Relaxed structures from a DFT study of the Zn vacancy at the threading screw (c-type) dislocation in ZnO (P63mc)

They can include metastable forms and reference structures, such as a clean host or a free molecule. Learned potentials proposed many of the starting structures, and made any amorphous part.

The defect in the dipole's cell (O336Zn335, charge +2, net moment 2 μB), relaxed in r2SCAN:
671
Lattice="17.7143 -19.567 2.6031 20.9673 19.567 -2.603 0 0 10.4225" pbc="T T T"
O 27.647 12.087 -1.486
O 17.994 12.189 -1.404
O 16.347 15.056 -1.406
O 21.216 12.14 -1.272
O 24.444 12.106 -1.298
O 19.585 14.989 -1.165
Zn 14.755 10.317 -1.067
O 22.829 14.945 -1.108
Zn 16.395 7.527 -0.857
Zn 27.702 10.204 -0.91
Zn 16.342 13.137 -0.89
Zn 26.111 7.392 -0.771
Zn 17.989 10.308 -0.805
O 21.193 17.769 -0.849
Zn 19.608 7.472 -0.674
Zn 24.476 10.22 -0.719
Zn 21.227 10.255 -0.684
Zn 26.088 13.019 -0.705
Zn 19.595 13.077 -0.659
Zn 17.991 4.679 -0.576
Zn 22.857 7.442 -0.643
Zn 22.846 13.035 -0.603
Zn 17.943 15.885 -0.558
Zn 24.492 4.637 -0.527
Zn 21.233 4.669 -0.476
Zn 21.212 15.84 -0.418
Zn 19.622 1.894 -0.225
Zn 22.865 1.881 -0.207
O 5.136 4.662 -0.112
Zn 1.882 0.895 0.088
Zn 5.121 0.889 0.094
Zn 37.312 0.886 0.129
O 32.317 1.781 0.105
O 8.312 4.79 0.089
Zn 14.591 -0.887 0.198
Zn 24.438 -0.878 0.16
Zn 8.319 0.85 0.199
Zn 34.023 0.871 0.25
O 9.778 2.141 0.183
O 34.018 4.597 0.229
O 29.45 -1.681 0.301
Zn 27.663 -0.819 0.314
O 9.997 7.495 0.424
Zn 16.335 -3.668 0.525
Zn 6.733 3.676 0.5
O 11.451 -4.668 0.629
Zn 26.043 -3.638 0.617
O 11.646 4.678 0.614
O 11.602 10.314 0.577
O 30.933 -4.537 0.719
O 30.82 4.528 0.726
Zn 11.543 1.554 0.763
O 13.218 7.505 0.792
Zn 13.12 -3.604 0.864
Zn 9.833 3.944 0.935
Zn 8.29 6.601 0.857
O 29.255 7.372 0.923
O 14.811 10.324 0.917
Zn 27.659 -6.422 0.957
Zn 29.264 -3.525 1.026
Zn 32.513 3.509 0.969
O 8.277 -4.64 1.103
O 13.433 2.022 1.1
O 14.835 4.722 1.146
O 16.43 7.502 1.125
O 27.643 10.196 1.07
O 16.403 13.158 1.094
Zn 11.557 -6.529 1.247
O 9.949 -1.739 1.224
O 32.331 -1.556 1.235
O 27.75 4.459 1.222
Zn 11.544 6.563 1.223
O 26.085 7.357 1.212
O 18.022 10.313 1.177
Zn 30.854 -6.409 1.347
Zn 30.691 -0.336 1.257
O 29.541 1.381 1.35
Zn 30.918 6.397 1.348
O 22.853 7.42 1.34
O 19.623 7.453 1.308
O 24.457 10.23 1.264
O 21.234 10.267 1.297
O 19.62 13.117 1.322
O 26.046 13.064 1.279
Zn 9.946 -9.362 1.387
O 5.094 -4.636 1.406
O 17.998 4.628 1.407
Zn 13.144 9.38 1.387
O 22.839 13.071 1.377
O 17.997 15.961 1.425
Zn 9.966 -3.722 1.527
O 21.233 4.616 1.508
O 24.489 4.569 1.459
Zn 29.305 9.244 1.54
Zn 14.742 12.187 1.536
Zn 8.343 -6.544 1.619
Zn 32.389 -3.536 1.614
O 6.704 -1.825 1.587
Zn 29.427 3.447 1.627
O 21.225 15.896 1.562
O 3.484 -1.818 1.736
O 35.627 -1.735 1.664
O 26.15 1.73 1.693
O 16.346 1.787 1.678
Zn 13.149 3.863 1.667
Zn 27.736 6.392 1.72
Zn 14.76 6.618 1.658
Zn 16.368 9.384 1.701
Zn 27.664 12.038 1.749
O 19.596 1.815 1.759
O 22.864 1.798 1.778
Zn 26.08 9.243 1.803
Zn 17.965 12.173 1.822
Zn 16.327 14.988 1.794
Zn 17.977 6.542 1.903
Zn 19.594 9.341 1.884
Zn 22.841 9.308 1.924
Zn 24.457 12.088 1.93
Zn 6.749 -3.76 2.009
Zn 16.34 3.745 2.005
Zn 21.222 6.529 2.009
Zn 24.476 6.485 1.958
Zn 21.209 12.126 1.956
O 17.91 -0.983 2.093
O 21.186 -0.973 2.089
O 24.455 -0.99 2.143
O 1.876 0.977 2.072
O 5.143 0.979 2.083
O 37.279 0.997 2.114
Zn 26.134 3.681 2.074
Zn 19.575 14.945 2.058
Zn 22.832 14.899 2.119
Zn 3.498 -3.746 2.167
O 14.548 -1.035 2.231
O 8.366 1.006 2.2
Zn 19.592 3.747 2.184
Zn 22.854 3.73 2.203
O 27.711 -1.092 2.313
Zn 8.237 -0.928 2.297
Zn 33.977 -0.877 2.273
Zn 11.038 -0.651 2.269
Zn 27.782 0.878 2.332
Zn 14.63 0.972 2.301
O 33.957 1.093 2.267
O 19.593 -14.918 2.433
O 19.559 -3.75 2.375
O 22.817 -3.749 2.406
Zn 5.107 -0.964 2.44
Zn 21.209 17.695 2.379
O 16.323 -14.932 2.53
O 16.305 -3.754 2.506
Zn 1.865 -0.956 2.478
Zn 37.278 -0.945 2.468
Zn 17.962 0.958 2.462
Zn 21.22 0.96 2.498
Zn 24.493 0.953 2.5
O 6.765 3.761 2.492
O 17.961 -12.141 2.629
O 21.214 -12.118 2.6
O 19.582 -9.33 2.64
O 17.95 -6.537 2.613
O 21.196 -6.527 2.564
O 26.066 -3.749 2.594
O 24.436 -12.057 2.723
O 22.821 -9.301 2.678
O 24.45 -6.523 2.675
O 11.535 1.107 2.686
O 14.702 -12.153 2.818
O 16.337 -9.359 2.756
O 14.71 -6.587 2.82
Zn 19.552 -1.826 2.806
Zn 22.801 -1.825 2.835
Zn 3.504 1.826 2.8
O 8.36 6.583 2.836
O 26.083 -9.286 2.87
O 27.701 -6.479 2.939
O 13.066 -3.8 2.857
Zn 16.283 -1.808 2.858
Zn 6.722 1.831 2.913
Zn 35.677 1.815 2.927
O 9.96 3.858 2.886
Zn 17.981 -15.891 3.007
Zn 21.217 -15.886 2.987
O 13.089 -9.357 3.021
O 29.33 -3.647 3.021
Zn 26.021 -1.818 2.994
O 32.413 3.648 2.969
O 11.461 -12.178 3.141
Zn 17.958 -4.63 3.124
Zn 21.181 -4.624 3.074
Zn 5.109 4.64 3.108
Zn 14.749 -15.921 3.179
Zn 19.6 -13.087 3.179
Zn 22.822 -13.07 3.227
Zn 19.585 -7.449 3.231
O 11.483 -6.538 3.23
Zn 24.404 -4.623 3.182
Zn 9.821 1.931 3.225
O 11.606 6.523 3.208
Zn 16.369 -13.102 3.284
Zn 17.988 -10.286 3.299
Zn 21.203 -10.261 3.265
Zn 22.801 -7.424 3.267
O 30.92 -6.413 3.335
Zn 14.763 -4.69 3.32
O 30.897 -0.686 3.327
O 30.849 6.414 3.335
Zn 24.416 -10.205 3.387
O 9.878 -9.358 3.367
Zn 16.381 -7.481 3.35
Zn 26.035 -7.405 3.449
Zn 27.634 -4.587 3.446
Zn 13.187 -1.941 3.415
Zn 32.467 1.753 3.398
Zn 34.107 4.587 3.401
Zn 8.26 4.699 3.395
O 13.207 9.332 3.369
Zn 13.144 -13.127 3.543
Zn 14.761 -10.295 3.487
O 9.771 -3.851 3.499
Zn 29.171 -1.766 3.452
O 29.248 9.243 3.524
O 14.814 12.155 3.519
Zn 27.65 -10.2 3.647
Zn 13.158 -7.489 3.648
O 8.251 -6.577 3.601
O 32.506 -3.545 3.607
O 29.253 3.52 3.61
O 13.14 3.604 3.635
O 14.789 6.485 3.635
Zn 9.929 7.479 3.642
O 27.661 6.395 3.706
O 16.407 9.32 3.681
O 27.632 12.065 3.731
Zn 11.545 -10.319 3.797
Zn 29.251 -7.381 3.773
Zn 11.543 -4.659 3.826
O 26.044 9.244 3.785
Zn 11.542 10.294 3.808
O 18.016 12.142 3.803
O 16.426 14.96 3.779
Zn 30.924 4.552 3.936
Zn 11.479 4.672 3.866
O 24.444 6.446 3.938
O 18.002 6.485 3.884
O 19.618 9.308 3.865
O 22.835 9.29 3.904
O 21.226 12.128 3.937
O 24.446 12.105 3.911
Zn 9.943 -7.501 4.015
Zn 30.836 -4.558 3.952
O 6.683 -3.663 4.001
O 11.343 -1.351 3.994
O 30.882 0.625 4.044
O 16.37 3.663 3.984
O 21.222 6.485 3.988
Zn 13.129 7.478 4.038
O 19.612 14.965 4.04
O 3.472 -3.685 4.149
O 26.062 3.606 4.058
Zn 29.316 7.38 4.144
Zn 14.753 10.284 4.148
O 22.842 14.942 4.102
O 19.596 3.688 4.163
O 22.829 3.673 4.182
O 8.19 -0.8 4.278
O 34.109 -0.729 4.292
O 27.589 0.717 4.344
O 14.603 0.85 4.303
Zn 14.694 4.639 4.341
Zn 27.693 10.183 4.308
Zn 16.368 13.067 4.332
Zn 8.268 -4.792 4.376
Zn 9.555 -2.16 4.362
Zn 32.477 -1.773 4.371
O 5.067 -0.881 4.421
O 37.315 -0.869 4.449
O 17.933 0.901 4.441
Zn 12.778 1.758 4.368
Zn 29.185 1.782 4.421
Zn 27.74 4.576 4.428
Zn 26.103 7.386 4.435
Zn 16.356 7.464 4.351
Zn 17.985 10.264 4.407
O 21.215 17.762 4.363
O 1.862 -0.889 4.459
O 21.194 0.903 4.479
O 24.432 0.875 4.481
Zn 19.595 7.453 4.536
Zn 21.225 10.244 4.526
Zn 24.474 10.219 4.49
Zn 26.085 13.026 4.507
Zn 5.102 -4.678 4.628
Zn 17.946 4.659 4.637
Zn 22.852 7.433 4.567
Zn 22.848 13.032 4.609
Zn 19.602 13.056 4.552
Zn 24.48 4.623 4.681
Zn 21.213 4.66 4.734
Zn 17.974 15.855 4.653
O 16.331 -1.873 4.849
O 19.574 -1.87 4.789
O 22.827 -1.876 4.818
O 3.537 1.878 4.783
Zn 16.242 1.871 4.804
Zn 21.225 15.833 4.794
Zn 6.674 -1.886 4.907
Zn 35.652 -1.822 4.879
Zn 26.079 1.84 4.939
O 6.834 1.869 4.9
O 35.685 1.902 4.914
O 17.97 -15.814 4.987
O 21.228 -15.816 4.969
Zn 3.473 -1.889 4.973
O 26.095 -1.889 4.98
Zn 19.557 1.888 4.974
Zn 22.82 1.879 5.004
O 17.948 -4.654 5.105
O 21.198 -4.649 5.055
O 5.169 4.656 5.093
O 14.715 -15.815 5.157
O 19.603 -13.037 5.159
O 22.848 -13.021 5.21
O 21.217 -10.235 5.246
O 19.585 -7.446 5.211
O 22.832 -7.43 5.247
O 24.453 -4.65 5.164
O 10.162 1.896 5.155
O 16.348 -13.042 5.263
O 17.981 -10.262 5.278
O 16.368 -7.502 5.33
O 14.776 -4.783 5.303
Zn 17.961 -0.88 5.314
Zn 21.194 -0.888 5.317
Zn 1.903 0.902 5.299
Zn 5.163 0.892 5.311
Zn 37.337 0.904 5.336
Zn 17.968 -17.739 5.415
O 24.46 -10.207 5.367
O 26.085 -7.427 5.432
O 27.704 -4.645 5.435
O 13.312 -2.137 5.396
O 29.384 -1.873 5.445
Zn 24.427 -0.89 5.375
Zn 14.765 -0.841 5.413
Zn 8.504 0.894 5.404
O 32.469 2.037 5.419
O 8.422 4.671 5.366
O 34.098 4.706 5.386
O 13.097 -13.074 5.522
O 14.721 -10.27 5.467
Zn 34.11 0.911 5.484
O 27.709 -10.217 5.629
O 13.093 -7.487 5.633
Zn 19.578 -3.675 5.607
Zn 22.803 -3.678 5.639
Zn 27.646 -0.871 5.58
O 10.013 7.485 5.623
Zn 19.603 -14.942 5.664
Zn 16.351 -3.668 5.715
Zn 6.757 3.673 5.732
Zn 16.374 -14.948 5.761
Zn 21.209 -12.118 5.831
O 11.488 -10.307 5.781
O 29.327 -7.408 5.757
Zn 17.979 -6.49 5.838
Zn 21.195 -6.48 5.798
O 11.443 -4.67 5.826
Zn 26.02 -3.683 5.824
O 11.64 4.675 5.84
O 11.603 10.307 5.789
Zn 17.994 -12.143 5.861
Zn 19.595 -9.305 5.872
Zn 22.807 -9.285 5.915
Zn 24.42 -6.482 5.911
O 30.951 -4.579 5.943
O 30.794 4.614 5.924
Zn 14.764 -12.157 6.036
Zn 24.406 -12.08 5.97
Zn 16.387 -9.356 5.988
O 9.872 -7.5 6.001
Zn 11.547 -1.55 5.971
O 13.207 7.489 6.017
Zn 26.036 -9.284 6.104
Zn 14.798 -6.596 6.068
Zn 13.255 -3.939 6.147
Zn 9.97 3.608 6.075
Zn 8.346 6.518 6.055
O 29.237 7.427 6.127
O 14.807 10.319 6.129
Zn 13.153 -9.361 6.248
Zn 27.636 -6.484 6.178
Zn 32.593 3.844 6.227
Zn 29.195 -3.729 6.258
O 9.659 -2.013 6.312
O 32.594 -1.801 6.338
O 14.812 4.645 6.316
O 16.411 7.48 6.331
O 27.65 10.252 6.288
O 16.408 13.139 6.314
Zn 11.55 -12.183 6.368
Zn 11.545 -6.557 6.432
O 8.255 -4.716 6.354
Zn 31.008 1.404 6.419
O 13.137 1.746 6.437
O 29.144 1.854 6.379
O 27.646 4.61 6.412
O 26.05 7.422 6.418
O 18.017 10.3 6.388
Zn 11.532 6.535 6.46
O 22.841 7.435 6.549
O 19.617 7.457 6.519
O 21.232 10.27 6.508
O 24.448 10.257 6.472
O 19.624 13.104 6.533
O 26.058 13.087 6.488
Zn 9.946 -9.376 6.593
Zn 30.861 -6.465 6.562
O 5.098 -4.628 6.611
Zn 30.762 -1.363 6.619
O 17.994 4.638 6.623
Zn 30.909 6.487 6.56
Zn 13.144 9.366 6.601
O 22.844 13.08 6.589
O 18.014 15.927 6.636
Zn 13.121 3.727 6.738
O 21.226 4.625 6.717
O 24.459 4.598 6.663
O 16.381 1.831 6.803
Zn 14.746 6.548 6.833
Zn 29.307 9.293 6.756
Zn 14.738 12.182 6.754
O 21.237 15.892 6.775
Zn 8.331 -6.613 6.867
Zn 9.939 -3.857 6.876
Zn 32.485 -3.722 6.88
O 6.744 -1.781 6.883
O 35.672 -1.772 6.867
O 26.115 1.767 6.923
Zn 29.312 3.748 6.935
Zn 16.36 9.364 6.903
O 3.501 -1.812 6.957
O 19.599 1.824 6.959
O 22.851 1.809 6.989
Zn 27.699 6.504 6.956
Zn 26.08 9.3 7.019
Zn 27.703 12.107 6.958
Zn 17.971 12.159 7.036
Zn 16.34 14.968 7.034
Zn 17.971 6.551 7.113
Zn 19.595 9.343 7.096
Zn 22.843 9.319 7.134
Zn 24.47 12.112 7.141
Zn 6.751 -3.738 7.212
Zn 16.338 3.766 7.225
Zn 21.217 6.536 7.219
Zn 24.466 6.509 7.168
Zn 21.218 12.127 7.167
O 17.939 -0.971 7.304
O 21.2 -0.968 7.301
O 1.9 0.98 7.284
O 5.178 0.992 7.296
O 37.313 0.987 7.321
Zn 26.101 3.718 7.285
Zn 19.594 14.93 7.272
Zn 22.851 14.907 7.331
O 17.982 -17.684 7.398
Zn 3.506 -3.743 7.385
O 14.716 -0.998 7.415
O 24.459 -0.977 7.357
O 8.541 1.045 7.438
Zn 22.843 3.74 7.417
Zn 19.59 3.753 7.388
Zn 8.455 -0.961 7.507
Zn 12.045 0.66 7.477
Zn 14.846 0.936 7.51
O 34.047 1.009 7.464
O 19.616 -14.915 7.646
O 19.575 -3.745 7.589
O 22.828 -3.745 7.62
O 27.749 -0.989 7.556
Zn 34.027 -0.958 7.559
Zn 27.794 1.005 7.639
Zn 21.226 17.692 7.588
O 16.356 -14.91 7.743
O 16.323 -3.753 7.708
Zn 1.878 -0.953 7.693
Zn 37.299 -0.955 7.678
Zn 5.129 -0.949 7.665
Zn 17.975 0.972 7.661
Zn 21.215 0.965 7.709
Zn 24.478 0.967 7.715
O 6.783 3.763 7.713
O 17.982 -12.132 7.841
O 21.235 -12.122 7.812
O 17.962 -6.538 7.821
O 21.208 -6.529 7.778
O 26.082 -3.733 7.803
O 24.479 -12.099 7.948
O 19.596 -9.33 7.853
O 22.842 -9.314 7.894
O 24.459 -6.517 7.891
O 11.551 -1.098 7.894
O 14.737 -12.113 8.018
O 16.354 -9.346 7.968
O 14.732 -6.574 8.047
Zn 19.573 -1.82 8.024
Zn 3.532 1.835 8.005
O 8.379 6.595 8.032
O 26.091 -9.292 8.084
O 13.128 -3.85 8.1
Zn 16.36 -1.824 8.13
Zn 22.812 -1.821 8.051
Zn 6.803 1.816 8.064
Zn 35.724 1.809 8.146
O 10.024 3.806 8.068
Zn 18.002 -15.882 8.221
Zn 21.241 -15.882 8.198
O 13.098 -9.338 8.23
O 27.699 -6.478 8.159
O 29.298 -3.653 8.235
Zn 26.046 -1.796 8.175
O 32.476 3.722 8.181
Zn 17.977 -4.634 8.326
Zn 21.194 -4.626 8.287
O 30.832 1.033 8.3
Zn 5.128 4.638 8.329
Zn 14.776 -15.879 8.385
Zn 19.616 -13.084 8.393
Zn 22.84 -13.079 8.445
O 11.476 -12.141 8.353
Zn 19.596 -7.449 8.443
O 11.484 -6.514 8.417
Zn 24.418 -4.614 8.396
Zn 13.262 -1.924 8.44
O 11.606 6.544 8.443
Zn 16.387 -13.082 8.495
Zn 18.001 -10.28 8.515
Zn 21.216 -10.264 8.478
Zn 22.814 -7.432 8.479
O 30.918 -6.42 8.543
O 30.967 -1.117 8.486
Zn 8.325 4.696 8.529
O 30.853 6.425 8.542
Zn 24.436 -10.237 8.599
O 9.882 -9.321 8.576
Zn 16.401 -7.477 8.577
Zn 14.827 -4.693 8.609
Zn 32.63 1.801 8.616
Zn 9.898 1.947 8.626
O 13.208 9.362 8.581
Zn 14.775 -10.264 8.702
Zn 26.035 -7.415 8.67
Zn 27.617 -4.595 8.703
O 13.318 3.854 8.711
Zn 34.165 4.617 8.679
O 29.252 9.247 8.737
O 14.802 12.19 8.734
Zn 13.184 -13.043 8.764
O 8.3 -6.479 8.843
O 9.946 -3.598 8.845
Zn 29.142 -1.76 8.764
O 14.839 6.579 8.815
Zn 27.654 -10.219 8.861
Zn 13.16 -7.47 8.85
O 32.532 -3.594 8.857
O 29.295 3.523 8.908
O 27.669 6.395 8.938
Zn 9.93 7.494 8.862
O 16.417 9.368 8.885
Zn 11.55 -10.281 9.013
Zn 29.252 -7.389 8.988
Zn 11.546 4.664 9.038
O 26.05 9.252 9
Zn 11.542 10.321 9.016
Zn 11.607 -4.666 9.078
O 18.015 6.503 9.097
O 24.448 6.459 9.149
O 19.613 9.328 9.078
O 22.834 9.298 9.116
Zn 9.961 -7.47 9.247
Zn 30.825 -4.56 9.16
O 6.719 -3.656 9.191
O 11.744 1.351 9.207
O 16.408 3.668 9.217
Zn 30.968 4.566 9.171
O 21.228 6.494 9.2
Zn 13.146 7.504 9.23
O 26.073 3.641 9.265
O 3.497 -3.682 9.365
O 19.624 3.689 9.37
O 22.845 3.678 9.397
Zn 29.326 7.385 9.367
O 8.477 -0.84 9.511
O 34.086 -0.84 9.547
O 14.903 0.806 9.49
Zn 8.393 -4.634 9.55
Zn 10.288 -1.756 9.583
O 5.151 -0.892 9.644
O 18.027 0.889 9.643
O 27.785 0.876 9.623
Zn 13.533 2.163 9.575
Zn 14.821 4.794 9.591
Zn 32.373 -1.791 9.686
O 1.889 -0.899 9.675
O 37.321 -0.886 9.661
O 21.242 0.899 9.691
O 24.492 0.894 9.697
Zn 27.776 4.559 9.662
Zn 5.145 -4.654 9.843
Zn 29.613 1.711 9.754
Zn 6.84 -1.864 10.012
O 19.558 -1.869 10.007
O 22.834 -1.867 10.033
O 3.506 1.876 9.988
O 16.261 -1.862 10.116
Zn 35.668 -1.858 10.092
O 6.755 1.883 10.055
Zn 16.416 1.891 10.126
Zn 26.155 1.866 10.119
O 35.642 1.853 10.133
O 17.982 -15.813 10.202
O 21.242 -15.806 10.18
Zn 3.527 -1.88 10.174
O 26.116 -1.848 10.162
O 17.926 -4.647 10.311
O 21.198 -4.642 10.268
O 14.723 -15.821 10.368
O 19.604 -13.029 10.372
O 22.854 -13.019 10.425
O 19.577 -7.437 10.424
O 24.476 -4.625 10.377
O 12.939 -1.891 10.367
O 16.35 -13.038 10.476
O 17.969 -10.245 10.494
O 21.218 -10.228 10.458
O 22.838 -7.417 10.458
Zn 17.929 -0.885 10.531
Zn 21.189 -0.893 10.529
Zn 17.992 -17.739 10.628
O 24.469 -10.195 10.577
O 16.331 -7.456 10.554
O 14.671 -4.664 10.579
O 13.113 -13.061 10.743
O 14.719 -10.257 10.682
O 26.105 -7.396 10.65
O 27.756 -4.563 10.681
O 27.712 -10.202 10.842
O 13.079 -7.475 10.832
Zn 19.568 -3.678 10.817
Zn 22.81 -3.674 10.848
Zn 19.615 -14.936 10.875
Zn 16.386 -14.945 10.97
Zn 21.215 -12.113 11.042
O 11.488 -10.297 10.993
O 29.331 -7.383 10.969
Zn 21.195 -6.476 11.008
Zn 17.995 -12.13 11.072
Zn 19.594 -9.299 11.083
Zn 22.812 -9.278 11.122
Zn 17.97 -6.482 11.056
Zn 24.429 -6.463 11.119
Zn 24.423 -12.078 11.166
Zn 16.376 -9.321 11.201
O 9.883 -7.483 11.226
Zn 14.779 -12.137 11.261
Zn 26.043 -9.26 11.311
Zn 14.746 -6.513 11.266
Zn 13.151 -9.341 11.462
Zn 11.555 -12.172 11.583
O 17.958 -17.696 12.611
